DFT results

Task: estimate the DFT (PBEsol) result for orthorhombic Li₂Si₂O₅ (Ccc2) (+2% biaxial strain in the (001) plane).
Answer: m_e* 0.55 m_e

Q: What does DFT (PBE) give for monoclinic Ni₃Pd₃Rb₄S₈ (C2) (+2% biaxial strain in the (001) plane, other dimensions held) (remark: doubtful)?
A: The m_e* is 1.09 m_e.

Task: estimate the LAK result for CsNaTa2O6 (P4/mmm) (remark: doubtful).
Answer: m_e* 0.47 m_e

Task: estimate the DFT (PBE) result for monoclinic ordered Sn₀.₅Ge₀.₅Si₂N₄ (Pm) (-2% biaxial strain in the (001) plane).
Answer: m_e* 0.46 m_e

Task: estimate the optB88-vdW result for monoclinic ordered Mg₀.₅Zn₀.₅SiO₃ (Cm) (+2% uniaxial strain along [010]).
Answer: m_e* 0.39 m_e

Task: estimate the DFT (PBE) result for monoclinic ZrO₂ (P2₁/c) (+0.75% biaxial strain in the (001) plane) (remark: doubtful).
Answer: m_e* 1.66 m_e

Task: estimate the DFT (PBEsol) result for trigonal ordered In₀.₂₅Ga₀.₂₅Al₀.₅N (P3m1) (+2% biaxial strain in the (11-20) plane).
Answer: m_e* 0.20 m_e

Task: estimate the DFT (PBEsol) result for trigonal ordered Ga₀.₅Al₀.₅N (P3m1) (+1% biaxial strain in the (0001) plane).
Answer: m_e* 0.23 m_e

Task: estimate the mBJ result for trigonal ordered Mg₀.₂₅Cd₀.₅Zn₀.₂₅S (P3m1) (-0.8% uniaxial strain along [11-20]).
Answer: m_e* 0.33 m_e

Task: estimate the DFT (PBEsol) result for Si2GeO6 (C222) (+3% biaxial strain in the (001) plane, other dimensions held).
Answer: m_e* 0.51 m_e

Task: estimate the r2SCAN+D3(BJ) result for hexagonal BiBaLi (P6̄2m).
Answer: m_e* 0.22 m_e

Task: estimate the DFT (PBEsol) result for hexagonal Sr₂H₃NO₆ (P6̄2m).
Answer: m_e* 2.31 m_e

Q: What does DFT (PBE) give for orthorhombic ordered SbCl₀.₅Br₂.₅ (Amm2) (remark: doubtful)?
A: The m_e* is 1.41 m_e.

Task: estimate the PBE+D3(BJ) result for GaAl3AsSb3 (Cm) (+2% biaxial strain in the (100) plane) (remark: doubtful: the gap is so narrow that the bands may be inverted).
Answer: m_e* 0.05 m_e

Task: estimate the DFT (PBEsol) result for Zr2TiGeO8 (Cm).
Answer: m_e* 1.62 m_e

Q: What does DFT (PBEsol) give for rhombohedral HgBe₃S₂Se₂ (R3m)?
A: The m_e* is 0.18 m_e.

Q: What does PBE+D3(BJ) give for trigonal Mg₂SiO₄ (P3̄m1) (+1% uniaxial strain along [0001])?
A: The m_e* is 0.40 m_e.

Task: estimate the rSCAN result for rhombohedral ZrSiC₂ (R3m) (+1.6% uniaxial strain along [0001], other dimensions held).
Answer: m_e* 0.51 m_e

Task: estimate the PBEsol+U result for HfSiO4 (I41md).
Answer: m_e* 0.47 m_e

Task: estimate the DFT (LDA) result for orthorhombic ordered W₀.₇₅Mo₀.₂₅S₂ (Imm2) (+2.25% biaxial strain in the (010) plane).
Answer: m_e* 0.53 m_e

Task: estimate the DFT (r2SCAN) result for TiSi2O6 (C222) (remark: doubtful).
Answer: m_e* 3.61 m_e

Task: estimate the PBE+D4 result for Ca2Cl3Br (P3m1).
Answer: m_e* 1.02 m_e

Q: What does DFT (PBEsol) give for hexagonal HfSiC₂ (P6₃mc)?
A: The m_e* is 0.49 m_e.

Task: estimate the DFT (r2SCAN) result for monoclinic LaYSi₂O₇ (C2).
Answer: m_e* 0.61 m_e